Simulation summary

Crystal, Case, Functional, Remark, ΔE relative to AbA BaB stacking [meV per unit cell], Interlayer distance between facing atomic planes [angstrom]
bilayer of H-WSTe (S-W-Te from the bottom) midway between AbA BaB and AbA CbC stacking, "sites lettered from the bottom, anions in capitals", optB86b-vdW, "not checked against measurements; rough, as the gap is nearly or fully closed; sensitive to the choice of valence shells", 28.21, 3.389
bilayer of H-WSeTe (Te-W-Se from the bottom) on H-WSeTe (Se-W-Te from the bottom) in AbA AcA stacking, "sites lettered from the bottom, anions in capitals", optB86b-vdW, not checked against measurements; sensitive to the choice of valence shells, 91.08, 4.142